Simulation summary

[r2SCAN-D4//ωB97X-D3(BJ)] gas-phase electron-impact dissociative ionization e + Pt(CO)2(PF3) → Pt(CO)2⁺ + PF3 + 2e (remark: not checked against measurements): thermochemical threshold at 0 K = 10.51 eV
[DFT (r2SCAN)] amorphous In-Ga-Zn oxide (In:Ga:Zn = 1:4:1), Ga atom (bonded to 4 O; 2.93 Å from the defect) at an O vacancy holding two H (charge 0; as two H on metals; the missing O was bonded to 1 In and 2 Ga; nearest metals Ga at 2.1 Å, Ga at 2.4 Å, In at 2.5 Å, Ga at 2.9 Å and Ga at 3.3 Å) (remark: such values missed their lab check; a learned potential made the glass): nuclear quadrupole coupling constant C_Q of ⁷¹Ga = -11.3 MHz, asymmetry parameter η of the electric field gradient tensor = 0.65
[CCSD(T)//ωB97X-D3(BJ)] the gas-phase dissociative ionization e⁻ + C6H5F → C6H4F⁺ (SMILES Fc1[c]cccc1) + H + 2 e⁻, parent molecule: fluorobenzene: thermochemical threshold at 0 K = 13.92 eV
[DD-RSH-CAM] ScAl7N8 (No. 8), Mo atom occupying an Al lattice site, alloy with ordered site occupancy, 2a crystallographic site with 4 adjacent nitrogen atoms, 1.91 Å away on average (remark: less sure for a partly filled d or f shell): (+3/+2) triple donor level above the valence band = 1.48 eV, (+3/+2) triple donor level below the conduction band = 4.54 eV, (+2/+1) double donor level above the valence band = 2.19 eV, (+2/+1) double donor level below the conduction band = 3.83 eV, (+1/0) donor level above the valence band = 3.95 eV, donor ionization energy (+1/0) = 2.06 eV
[r2SCAN+rVV10] B/P co-doped amorphous silica (3 B and 2 P per 14 Si, Si28B6P4O75 supercell), one Xe atom, passing through a ring of 5 Si, 2 P and 7 O at one periodic cell's bottleneck, centred 0.87 Å from the nearest atom of the undisturbed structure, closest contact 2.87 Å between Xe of the gas and O of the glass (remark: the glass is a bond-switching model; bonds of the glass change; counted from a lower form of the glass): length of the jump through the saddle point = 8.7 Å, Δr_max of the glass atoms (initial to final state of the jump) = 0.3 Å, saddle-point energy of that single hop relative to its higher-energy endpoint (lower-precision settings) = 1.86 eV, saddle-point energy of that single hop relative to its lower-energy endpoint (lower-precision settings) = 2.09 eV
[transition-state theory on r2SCAN+rVV10] amorphous HfO2 with 6.7 OH per nm², reaction O-H* + BuCCH → O-(BuCCH·H)* (BuCCH = 1-hexyne), 1.19 nm² cell, gas at 10 Pa (remark: this method missed its lab check on sticking probabilities; a lower path may exist; one patch of a glass that a learned potential made): log₁₀ of the Arrhenius prefactor for the surface reaction starting from the adsorbed state, in s⁻¹, at 250 °C = 10.8, log10(k/s⁻¹) from the adsorbed state at 250 °C = -4.3
[hybrid DFT (HSE06)] wurtzite GaN, Ge–vacancy defect pair (Ge_{Ga}–V_{N}), energetically preferred configuration in each charge state (remark: not checked against measurements): ΔE_f (q = 0) at a hydrostatic volume change ΔV/V_0 = -1.5% = -23 meV, ΔE_f (q = 0) at a hydrostatic volume change ΔV/V_0 = +1.5% = 8 meV, change in defect formation energy at -2% biaxial strain in the (001) plane for charge state 0 = -568 meV, change in defect formation energy at +2% biaxial strain in the (001) plane for charge state 0 = 393 meV, ΔE_form (-1% strain, uniaxial stress ∥ [100], q = 0, most stable orientation) = -89 meV, ΔE_form (+1% strain, uniaxial stress ∥ [100], q = 0, most stable orientation) = 76 meV
[PBEsol (partly with r2SCAN force constants) + T-matrix and Boltzmann transport] bixbyite In2O3 (Ia-3), N on O's site, charge +3, 2 unpaired electrons, N relaxed off the site, no free-carrier scattering (remark: the same calculation in r2SCAN missed its lab check on dopants that give free carriers; the defect's scattering is probably a little low; leaves out scattering by the defect's spin or reorientation; rough, as an atom is too loosely held to be harmonic): number density of defects degrading the 300 K lattice thermal conductivity by 10% = 8.4e+18 cm^-3, number density of defects degrading the 300 K lattice thermal conductivity by 50% = 1.7e+20 cm^-3
[hybrid DFT (HSE06)] Al on Hf's site in a stack of amorphous HfO2 between W(110) electrodes with 6.2 more O per nm², in a-HfO2, 9.3 Å from the outermost atomic plane of the electrode at interface 2, coordinated by 7 O, 8.8×10¹³ cm⁻² (remark: one site in one model): charge state adopted at the electrode's Fermi energy = -1 e, number of electrons the electrode gains from the defect, from Bader analysis = -0.38, shortest bond length of the Al atom, to O = 1.77 Å, atoms-in-molecules (AIM) net charge on the aluminum atom = 2.56 e
[r2SCAN-D4//ωB97X-D3(BJ)] gas-phase dissociative electron attachment e⁻ + YCl2(OiPr) → YCl2⁻ + OiPr (remark: not checked against measurements): thermochemical threshold at 0 K = 3.75 eV
[DD-PBE0 on r2SCAN geometries] an extra Li atom in hydrogenated amorphous silicon nitride (SiN:H) with 20% H, charge 0, mean over cells (remark: not checked against measurements; the glass is a bond-switching model; charge or spin leaves the guest in some cells; the guest binds to a flaw of the glass in some cells): activation barrier for moving 10 Å from the ground-state site = 1.17 eV
[rev-vdW-DF2] CH3CH2OH(a) → CH3CH2O(a) + H(a) on the Mo(110) surface with a preadsorbed bromine density of 5.3 atoms/nm², in-plane cell area 1.12 nm² (remark: not checked against measurements; the layer rearranges into a higher form than its reference, and a lower one may exist): energy of reaction with all species adsorbed separately = -1.22 eV
[r2SCAN+rVV10] rock-salt GaN doped with 25 at.% Y (cation basis), zero stress, one Ga36Y12N48 special quasirandom structure (SQS): volume per cation = 22.28 Å³
[ωB97M-V//ωB97X-D3(BJ)] gas-phase dissociative electron attachment e⁻ + Ru(allyl)Cl(CO)3 → Ru(allyl)(CO)3⁻ + Cl (remark: not checked against measurements): thermochemical threshold at 0 K = 1.63 eV
[ωB97M-V//ωB97X-D3(BJ)] gas-phase dissociation MoCp2H2⁻ → MoCp2H + H⁻ (remark: not checked against measurements; the ion is at best metastable): dissociation energy (T = 0 K) = 1.49 eV
[r2SCAN+rVV10] bare amorphous InGaZnO4 substrate, N atom (bonded to 2 C and Zr) of intact adsorbed Zr(NMe2)4, 0.86 nm⁻² coverage (remark: one small patch, and a learned potential made the glass; partly dissociated, with a bond stretched by over 18%): nitrogen–carbon bond length = 1.45 Å, nitrogen–zirconium bond length = 2.06 Å, vertical distance above the highest heavy atom of the adsorbate-free surface = 2.5 Å